First-principles data

WC gives Sr<sub>4</sub>CdO<sub>5</sub> [I4/mmm, #139] (remark: doubtful: it includes the strain energy of another functional's geometry) a heat of formation of -2.46 eV atom⁻¹.
DFT-r2SCAN gives WNb<sub>2</sub>Si<sub>2</sub> [P4/mbm, #127] an intrinsic resistivity at 300 K of 38.4 μΩ cm.
SCAN+rVV10 predicts that In4AlBi3Sb2 [C2] (remark: doubtful: it includes the strain energy of another functional's geometry) has a heat of formation of -0.08 eV atom⁻¹.
DFT-HSE06 gives MgCdS<sub>2</sub> [P3m1, #156] (-3% uniaxial strain along [1-100], other dimensions held) a calculated direct band gap of 2.872 eV.